gaseous Cr(CO)5(thf) (thf: tetrahydrofuran) was studied in PBE0-D3(BJ), where its closest Cr-C separation between the central atom and its ligands equals 1.827 Å, its longest chromium-carbon distance from centre to ligand equals 1.885 Å, its Cr-O bond distance, center to ligand equals 2.174 Å, its intrinsic atomic orbital partial charge on the central chromium equals 0.37 e and its central-atom Cr charge from Bader charge analysis equals 1.20 e. gaseous Cr(C2Me2)(CO)5 (C2Me2: 2-butyne) was studied in PBE0-D3(BJ), where its closest Cr-C separation between the central atom and its ligands equals 1.835 Å, its longest chromium-carbon distance from centre to ligand equals 2.447 Å, its intrinsic atomic orbital partial charge on the central chromium equals 0.37 e and its central-atom Cr charge from Bader charge analysis equals 1.15 e. Within PBE0-D3(BJ), gaseous Cr(CO)5(NCMe) (NCMe: acetonitrile) is found to have a closest Cr-C separation between the central atom and its ligands of 1.844 Å, a longest chromium-carbon distance from centre to ligand of 1.888 Å, a Cr-N bond distance, center to ligand of 2.026 Å, an intrinsic atomic orbital partial charge on the central chromium of 0.36 e and a central-atom Cr charge from Bader charge analysis of 1.21 e.